First-principles data

At the r²SCAN+rVV10 level, CsSrBr2Cl in P4/mmm shows an electron effective mass for density of states calculations of 0.38 m_0, an effective density of states for electrons at room temperature of 5.9e+18 cm⁻³, an E<sub>CB2</sub> − E<sub>CB1</sub> of 0.58 eV, an effective mass of holes of 2.0 m_0, a DOS effective mass m*<sub>DOS</sub> (holes) of 3.7 m_0 and an effective DOS N<sub>v</sub> (T = 300 K) of 1.8e+20 cm⁻³.

At the r²SCAN+U level, CoF<sub>5</sub>Li<sub>2</sub> in C2/c, #15 shows an electron effective mass for density of states calculations of 38 m_0, an effective density of states for electrons at room temperature of 5.9e+21 cm⁻³, a separation between the lowest conduction band and the next one of the same spin of 0.00 eV, an effective mass of holes of 25 m_0, a DOS effective mass m*<sub>DOS</sub> (holes) of 17 m_0 and an effective DOS N<sub>v</sub> (T = 300 K) of 1.8e+21 cm⁻³.

According to r²SCAN+rVV10, GeSn<sub>4</sub>Te<sub>5</sub> in I4, #79 has an electron effective mass for density of states calculations of 1.8 m_0, an effective density of states for electrons at room temperature of 6.1e+19 cm⁻³, an E<sub>CB2</sub> − E<sub>CB1</sub> of 0.01 eV, an effective mass of holes of 0.11 m_0, a DOS effective mass m*<sub>DOS</sub> (holes) of 0.36 m_0 and an effective DOS N<sub>v</sub> (T = 300 K) of 5.4e+18 cm⁻³.

According to r2SCAN meta-GGA, LaN<sub>3</sub>Ta in C2/m, #12 has an electron effective mass for density of states calculations of 1.0 m_0, an effective density of states for electrons at room temperature of 2.5e+19 cm⁻³, an E<sub>CB2</sub> − E<sub>CB1</sub> of 0.65 eV, an effective mass of holes of 1.6 m_0, a DOS effective mass m*<sub>DOS</sub> (holes) of 2.8 m_0 and an effective DOS N<sub>v</sub> (T = 300 K) of 1.2e+20 cm⁻³.